Calculations on tetragonal Hf5Fe4Ir (space group P4/mmm, no. 123) with r²SCAN yield a DOS at the Fermi level of 0.34 per eV per atom.

With r²SCAN, we obtain for cubic ScCo4Ru (space group F-43m, no. 216) a DOS at the Fermi level of 0.58 per eV per atom.

With r²SCAN, we obtain for ScZr3Zn4 (space group P4/mmm) a DOS at the Fermi level of 0.57 per eV per atom.

Calculations on orthorhombic Sr3Pd3In8 (space group Immm, no. 71) with r²SCAN yield a DOS at the Fermi level of 0.32 per eV per atom.

With r²SCAN, we obtain for C15 SrPt2 a DOS at the Fermi level of 0.67 per eV per atom.

With r²SCAN, we obtain for orthorhombic Mo4P3 (space group Pnma, no. 62) a DOS at the Fermi level of 0.51 per eV per atom.

With r²SCAN, we obtain for YZn6Ga6 (space group Immm) a DOS at the Fermi level of 0.26 per eV per atom.

With r²SCAN, we obtain for monoclinic Y4Rh2Zn5 (space group P2/m, no. 10) a DOS at the Fermi level of 0.65 per eV per atom.

Calculations on trigonal BiS (space group P-3m1, no. 164) with r2SCAN+rVV10 yield a DOS at the Fermi level of 0.086 per eV per atom.

Calculations on Nb5AlP2 (space group I4/mcm) with r²SCAN yield a DOS at the Fermi level of 0.47 per eV per atom.

With r²SCAN, we obtain for tetragonal Sc6ZrIn (space group P4/mmm, no. 123) a DOS at the Fermi level of 0.87 per eV per atom.

With r²SCAN, we obtain for Cu3ZnCr8Se16 (space group R3m) a DOS at the Fermi level of 0.36 per eV per atom.

With r²SCAN, we obtain for tetragonal La2ScPt4Zn3 (space group P-4m2, no. 115) a DOS at the Fermi level of 0.49 per eV per atom.

With r²SCAN, we obtain for tetragonal Ca2AlSi2 (space group P4/mbm, no. 127) a DOS at the Fermi level of 0.42 per eV per atom.

With r2SCAN+rVV10, we obtain for monoclinic EuTh4As5 (space group C2/m, no. 12) a DOS at the Fermi level of 0.51 per eV per atom.

Calculations on tetragonal Sr2Pd4SnAs3 (space group P-4m2, no. 115) with r²SCAN yield a DOS at the Fermi level of 0.56 per eV per atom.